According to transition-state theory on rev-vdW-DF2//r²SCAN+rVV10, bis(ethylcyclopentadienyl)ruthenium adsorbed on a full inhibitor layer of butanethiol (bound by BuSH → C4H9S* + ½ H2; 6.5 per nm²), less one molecule per cell, on clean NiAl (110) facet (supercell area 0.92 nm², p_gas = 10 Pa) (remark: not checked against measurements; the reference layer relaxed to a lower form; with estimated vibrations) has a log10 of the equilibrium fractional coverage by the intact molecule, ignoring reactions (250 °C) of -8.3.